With DFT (r2SCAN), we obtain for β-NaLiSO4 in No. 159 (remark: signs depend on the cell's orientation) a piezoelectric stress coefficient (e11) of -0.09 C/m², a piezoelectric stress coefficient (e15) of 0.00 C/m², a piezoelectric stress coefficient (e31) of -0.03 C/m² and a piezoelectric stress coefficient (e33) of -0.11 C/m².